First-principles data

Within PET-OMat-S (machine-learned potential), orthorhombic Rh3Sr4P (Pmm2) (remark: without LO-TO splitting) is found to have a highest optical phonon frequency at Γ of 307 cm-1.

hexagonal Ga2Lu (P6/mmm) was studied in HSE06, where its formation enthalpy equals -0.6 eV per atom.